{"compound": "unsupported 6-cation-layer (010) slab cleaved from ferroelectric o-ZrO₂ (Pca21)", "system": "P along c, 2×1 supercell, clean faces, 1 Ge_Zr per 54 Å² cell, dopants in the subsurface cation layer", "method": "r2SCAN+rVV10", "remark": "not checked against measurements", "energy of solution of germanium from rutile GeO₂, forming monoclinic ZrO₂ [eV per Ge]": -0.070, "ΔE_vac(doped) − ΔE_vac(undoped) with ΔE_vac taken as dopant-side face minus far face [eV]": -0.28}